Calculated properties

Compound & Symmetry & Case & Functional & Magnetic moment per atom [μB per atom] \\
\hline
CrSiTe$_3$ & - & 2D sheet, in-plane strain: +3%, biaxial & LDA & 0.60 \\
Fe3GaO6 & R3 & +1% biaxial strain in the (0001) plane, other dimensions held & PBEsol & 0.50 \\
CrTi$_3$ZrN$_5$ (chromium titanium zirconium nitride) & I4mm, no. 107 & biaxial ε$_∥$ = -1.6%, (001) plane & HSE06 & 0.18 \\
MgCoO$_2$ (magnesium cobalt oxide) & P4/mmm, no. 123 & - & SCAN & 0.30 \\
LuTeVO6 & P-31c & - & PBE+U & 0.00 \\
RbK2CrF6 & Fm-3m & - & PBE+U & 0.30 \\
NiAs-type FeTe & - & - & PBEsol & 1.06 \\
MnNiTe$_2$ (manganese nickel telluride) & R-3m, no. 166 & - & PBEsol & 0.82 \\